First-principles data

the C54 TiSi₂ (101) twin boundary with Mn substituting for Ti (2.49 solutes/nm², a < b < c setting) was studied in r2SCAN + Landauer transport (remark: this method missed its lab check on pure metals' clean boundaries; what a magnetic solute adds depends strongly on the functional; the functionals differ on the solute's moment; may not be converged), where its spin-up channel area-specific resistance equals 6.89 fΩ m² and its RA_↓ equals 2.88 fΩ m². A surface Ru atom (bonded to 9 Ru, and to Hf of the adsorbate; level with the adsorbate-free surface's top heavy atom) beside intact adsorbed HfCp2Cl2 on clean Ru(0001) (adsorbed at a surface density of 0.99 × 10¹⁴ per cm²) was studied in r2SCAN ΔSCF on r2SCAN+rVV10 geometries (remark: its lab check passed, but had no case like this; partly dissociated, with a bond stretched by over 18%), where its Ru 3d5/2 relative binding energy (substrate line set to zero) equals -0.44 eV, its initial-state term of ΔEB(Ru 3d5/2) relative to the substrate line equals -0.49 eV and its Ru 3d5/2 core-level shift from the substrate line (final-state part only) equals 0.05 eV.